Calculated properties

2H-silicon carbide, (11-20) surface, H-terminated 7.7 Å slab by HSE06@PBE => valence band maximum below the vacuum level 5.7 eV
AlBP2 (space group P-4m2), silicon at the phosphorus position, 1 out of 16 by DFT-PBEsol => ΔE_sub 1.4 eV
HfO4Sn (space group Pnc2), (010) surface, t_film = 7.3 Å by vdW-DF-C09 (remark: doubtful: it includes the strain energy of another functional's geometry) => surface energy γ 2.3 J m⁻²
Bi2S3Sn (space group Immm) by SCAN (remark: doubtful: it includes the strain energy of another functional's geometry) => formation enthalpy -0.1 eV per atom
Pt8GeSi3 (space group C2/m), Ga substituting for Si (site 1 of 2), 11.1% Ga by DFT-r2SCAN => N(E) within ~0.4 eV of EF 0.273 states/eV per atom
C4Si3Ta (space group P3m1), (11-20) surface, t_film = 4.7 Å by DFT-PBEsol => surface energy γ 2.5 J m⁻²
NbO4Ti (space group Cmmm), (010) surface, t_film = 10.0 Å by DFT (LDA) => N(E) within ~0.2 eV of EF 0.584 states/eV per atom
PtRu (space group P-6m2) by SCAN => N(E) within ~0.4 eV of EF 1.340 states/eV per atom
rock-salt yttrium antimonide, (001) surface, t_film = 12.2 Å by DFT-PBEsol => work function Φ 4.2 eV
Mo2W (space group P-3m1), (10-10) surface, t_film = 15.4 Å by DFT-r2SCAN => work function Φ 4.1 eV
CrB (space group Cmcm) by AM05 => N(E) within ~0.4 eV of EF 0.684 states/eV per atom
NaLiTaVO6 (space group R3) by PET-MAD-S 1.6 (machine-learned potential) => C44 36.54 GPa, highest Γ-point phonon frequency of the simulation cell 915.1 cm^-1, excess enthalpy over a mechanical mixture of R3 Li2TaVO6 and R3 Na2TaVO6 16.40 meV/atom
FeNi2 (space group I4/mmm) by PET-OMat-S (machine-learned potential) => formation enthalpy -0.1 eV per atom
CuSn4 (space group Ccce), (110) surface, t_film = 11.4 Å by DFT-PBE => N(E) within ~0.2 eV of EF 0.466 states/eV per atom
NiPdSi2 (space group Pmn2_1), (010) surface, t_film = 16.1 Å by MACE-MPA-0 (machine-learned potential) => surface energy γ 1.5 J m⁻²
CdI2-type hafnium diselenide by HSE06@PBE => calculated E_gap 1.0 eV [lab value: band gap 1.1 eV]